Simulation summary

Hf₂Co₃Al [P6₃/mmc, no. 194] / SevenNet-l3i5 (machine-learned potential) / lowest optical phonon at the zone centre (negative if imaginary): 45.61 cm⁻¹
Pt₃Al [Pm3̄m, no. 221], Be at the Al position, 1 in 8 / AM05 / density of states within about 0.4 eV of the Fermi level: 0.630 states/eV per atom
Rh₃Pd (100) [I4/mmm, no. 139], 5.7 Å film / MACE-MPA-0 (machine-learned potential) / surface energy: 2.03 J/m²
Sc₈P₃S₄ [C2/m, no. 12], neutral Sc vacancy (next to 3 P and 3 S), 30-atom cell / HSE06 / density of states within about 0.4 eV of the Fermi level: 0.310 states/eV per atom
HfTa4Nb2C7 [P-1], neutral H interstitial, 28-atom cell / optB88-vdW / density of states within about 0.4 eV of the Fermi level: 0.280 states/eV per atom
ordered In₀.₅Ga₀.₅S (010) [P2₁/m, no. 11], 11.0 Å film / rVV10 / ionization potential: 5.01 eV
Zn₂Cr₃O₈ (100) [C2/m, no. 12], 9.5 Å film / rMS-RPBEl (remark: doubtful: it includes the strain energy of another functional's geometry) / surface energy: 0.34 J/m²
ZrTiTe₃ [P2₁/m, no. 11] / SOGGA / energy of formation: -0.85 eV per atom
HfNH (110) [F4̄3m, no. 216], 8.7 Å film / PBEsol / surface energy: 1.64 J/m²
TlHBr2, (100) film, about 7 Å thick (on the ordered crystal's own axes) / r2SCAN / calculated smallest direct gap: 3.211 eV
Fe₈N, (101)-cut slab, about 8 Å thick, with Co for the outermost Fe / r2SCAN / work function: 4.85 eV
Mg₃Au₂Ag₂ [C2/m, no. 12], In at the Mg position (next to 2 Ag, 6 Au and 6 Mg), 1 in 12 / HSE06 / substitution energy: 0.50 eV
double perovskite Ca₂CoTeO₆, Sr at the Ca position, 1 in 8 / optPBE-vdW / net spin moment of the cell: 12 μB / largest spin moment on one atom: 2.557 μB
Na₂ThF₆ (112̄0) [P3̄1m, no. 162], 8.4 Å film / HSE12+SOC / calculated smallest direct gap: 7.865 eV
Ba₂LaCu₅S₆ [C2/m, no. 12], neutral Cu vacancy (next to 1 Cu and 4 S), 42-atom cell, from the pure elements / vdW-DF-cx (remark: doubtful: it includes the strain energy of another functional's geometry) / defect formation energy: 0.24 eV
PtTe (101) [P4₂/mmc, no. 131], 6.8 Å film / r2SCAN / mean distance to the nearest neighbour: 2.539 Å / distance between the film's outermost nuclei: 4.929 Å / shortest distance between two atoms: 2.522 Å
WMoS3Se [Pmn21], sheet, 2 layers / rVV10 (remark: doubtful) / electron affinity: 4.76 eV
Ba₅Sr₂, (112̄0)-cut slab, about 10 Å thick ({110} on the underlying cubic axes) / HSE06 / calculated band gap: 0.00 eV
Cd6S5Se [C222] / PBEsol / bulk modulus: 60 GPa
ZrNb₂N [P4/nmm, no. 129] / LDA (remark: doubtful: it includes the strain energy of another functional's geometry) / energy of formation: -1.14 eV per atom
In₂Al₃As₄Sb [I4̄m2, no. 119] / TASK / calculated widest gap near the Fermi level: 1.883 eV / calculated gap between filled and empty levels: 1.883 eV
KScSe₂ (112̄0) [R3m, no. 160], 13.8 Å film / HSE06 / ionization potential: 4.81 eV
TlAu₃O₆ [C2/m, no. 12], ultrathin sheet, 1 layer / MS-B86bl / electron affinity: 4.39 eV
CsRbMg2Sb2 [P4mm] / HSE06 / calculated widest gap near the Fermi level: 1.471 eV / calculated gap between filled and empty levels: 1.471 eV
TiVGe [P4/nmm, no. 129] / r2SCAN / volume: 15.0 Å³ per atom
ZrSnO₄ (001) [C2/c, no. 15], 5.7 Å film / r2SCAN+rVV10 / calculated smallest direct gap: 2.564 eV
SrZnSb₂ [P4/nmm, no. 129], Ca at the Sr position, 1 in 8 / r2SCAN / lattice constant a: 4.389 Å / lattice constant c: 11.52 Å / mean distance from the doped site to its 12 nearest neighbours: 3.546 Å / change in volume per atom: -0.963 %
SrCaIn₂Al₂Te₅Se₃ [P1, no. 1] / r2SCAN / energy of formation: -1.06 eV per atom
Ag₂ZnIn₂S₅ (010) [Cm, no. 8], 7.9 Å film / r2SCAN / mean distance to the nearest neighbour: 2.385 Å / distance between the film's outermost nuclei: 6.760 Å / shortest distance between two atoms: 2.255 Å
Ga8N5P3 [P3m1] / AM05 / calculated gap between filled and empty levels: 0.000 eV
RbLiTeCl₆ (112̄0) [P312, no. 149], 9.9 Å film / HSE12s / electron affinity: 4.30 eV
Zr₆CrN₇ [R3̄m, no. 166], neutral Zr vacancy (site 2 of 3), 42-atom cell, from the pure elements / r2SCAN / defect formation energy: 2.81 eV